compound, symmetry, case, functional, average outward displacement of the defect's nearest neighbors [Å], max. displacement of host atoms [Å]
YScInN3, No. 44, "neutral scandium on the yttrium site (Sc_Y), calculated in a cell of 30 atoms", DFT (PBEsol), -0.075, 0.082
SrPb3S4, No. 65, "neutral strontium vacancy defect (Vac_Sr), calculated in a cell of 32 atoms", DFT (r2SCAN), 0.113, 0.150
ordered Zr1.5Ti0.5NbN3, No. 1, "neutral zirconium vacancy defect (Vac_Zr) (site 3 of 3), calculated in a cell of 24 atoms", DFT (r2SCAN), 0.081, 0.124
Ta5W2VC8, No. 8, "neutral carbon vacancy defect (Va_C) (next to 3 Ta and 3 W), calculated in a cell of 48 atoms", DFT (r2SCAN), 0.067, 0.124